DFT results

compound, space group, case, method, remark, result
Ta4NbC4, I4/m, "(001) surface, 4.4 Å film", r²SCAN+SOC, -, density of states within about 0.2 eV of the Fermi level 0.500 states/eV per atom
AgMgPdZr, "F-43m, No. 216", -, r²SCAN+SOC, -, density of states within about 0.2 eV of the Fermi level 0.731 states/eV per atom; mean Fermi velocity 4.217 10⁵ m/s
AuCa2Pt, "Amm2, No. 38", -, HSE06, -, density of states within about 0.2 eV of the Fermi level 0.287 states/eV per atom; mean Fermi velocity 8.332 10⁵ m/s
In2Zr(001) surface, "I4_1/amd, No. 141", 6.8 Å film, r²SCAN, doubtful, density of states within about 0.2 eV of the Fermi level 0.472 states/eV per atom
Nb5PdRu6(001) surface, "Immm, No. 71", 19.1 Å film, HSE06, -, density of states within about 0.2 eV of the Fermi level 0.476 states/eV per atom
IrMg5Pd4(110) surface, "P4/mmm, No. 123", 9.0 Å film, r²SCAN, doubtful, density of states within about 0.2 eV of the Fermi level 0.412 states/eV per atom
CuIr(110) surface, "P4/nmm, No. 129", 7.7 Å film, HSE06, -, density of states within about 0.2 eV of the Fermi level 0.654 states/eV per atom
AuPd2Y2(100) surface, "P4/mbm, No. 127", 14.8 Å film, rMS-RPBEl, -, density of states within about 0.2 eV of the Fermi level 0.599 states/eV per atom
CoMo2Ni2Si4, "P-3m1, No. 164", -, optB88-vdW, -, density of states within about 0.2 eV of the Fermi level 1.011 states/eV per atom
Ba2BiCaO6(11-20) surface, "R-3, No. 148", 9.2 Å film, r²SCAN+D3(BJ), -, density of states within about 0.2 eV of the Fermi level 1.046 states/eV per atom
LuVO3, Pnma, "(100) surface, 5.5 Å film", GGA-PBEsol, -, density of states within about 0.2 eV of the Fermi level 0.571 states/eV per atom; spin polarisation near the Fermi level 99.79 %
NbSiY(100) surface, "I4/mmm, No. 139", 7.9 Å film, vdW-DF-C09, -, density of states within about 0.2 eV of the Fermi level 1.135 states/eV per atom
Rh5Pd, P4/mmm, -, LDA, -, density of states within about 0.2 eV of the Fermi level 1.518 states/eV per atom
Cu2PdPt, -, "(110)-oriented slab, about 8 Å thick, with Ag for the outermost Cu", LDA, -, density of states within about 0.2 eV of the Fermi level 1.039 states/eV per atom
InPt2Sn3Sr2(010) surface, "Cm, No. 8", 4.4 Å film, HSE06, doubtful, density of states within about 0.2 eV of the Fermi level 0.391 states/eV per atom
AuCuPdSn2, -, "(11-20)-oriented slab, about 9 Å thick (on the ordered crystal's own axes)", r²SCAN, -, density of states within about 0.2 eV of the Fermi level 0.364 states/eV per atom
ScRh6Ga5, Cmmm, "(010) surface, 6.4 Å film", r²SCAN, -, density of states within about 0.2 eV of the Fermi level 0.508 states/eV per atom
Au2Pt7, "P-31m, No. 162", -, vdW-DF-C09, -, density of states within about 0.2 eV of the Fermi level 1.363 states/eV per atom
AuC2Nb4Si(11-20) surface, "P-6m2, No. 187", 4.8 Å film, HSE06, -, density of states within about 0.2 eV of the Fermi level 0.254 states/eV per atom
bct tin, "I4/mmm, No. 139", -, r²SCAN+SOC, -, density of states within about 0.2 eV of the Fermi level 0.508 states/eV per atom; mean Fermi velocity 15.74 10⁵ m/s
Au3BiMg2, "P4/mmm, No. 123", -, HSE12s, -, density of states within about 0.2 eV of the Fermi level 0.328 states/eV per atom
Mn3Sn2(10-11) surface, "R-3m, No. 166", 8.9 Å film, GGA-PBEsol, not the ground state; doubtful, density of states within about 0.2 eV of the Fermi level 0.962 states/eV per atom
Au2In2Sn(010) surface, "P2_1/m, No. 11", 4.7 Å film, HISS+SOC, -, density of states within about 0.2 eV of the Fermi level 0.570 states/eV per atom
HfRu4Zr5, "P4/mmm, No. 123", -, TASK, -, density of states within about 0.2 eV of the Fermi level 0.445 states/eV per atom
Y2Zn3Zr(10-10) surface, "P-3m1, No. 164", 8.4 Å film, r²SCAN+SOC, -, density of states within about 0.2 eV of the Fermi level 1.008 states/eV per atom
Hf5N4(100) surface, "I4/m, No. 87", 14.2 Å film, GGA-PBEsol, -, density of states within about 0.2 eV of the Fermi level 0.449 states/eV per atom
CN2Nb3(10-10) surface, "P-62m, No. 189", 17.8 Å film, N12, -, density of states within about 0.2 eV of the Fermi level 0.511 states/eV per atom
LiO2, Pa-3, "(001) surface, 12.0 Å film", r²SCAN-L, -, density of states within about 0.2 eV of the Fermi level 0.373 states/eV per atom
C4TiVZr2, "R3m, No. 160", -, HSE06, -, density of states within about 0.2 eV of the Fermi level 0.233 states/eV per atom
InRh2Y2(010) surface, "Immm, No. 71", 5.8 Å film, WC, -, density of states within about 0.2 eV of the Fermi level 0.737 states/eV per atom
WPt2Cu, P4/mmm, "(110) surface, 7.8 Å film", SOGGA, -, density of states within about 0.2 eV of the Fermi level 0.698 states/eV per atom
Nb7Ti(100) surface, "I4/mmm, No. 139", 4.6 Å film, r²SCAN, doubtful, density of states within about 0.2 eV of the Fermi level 1.254 states/eV per atom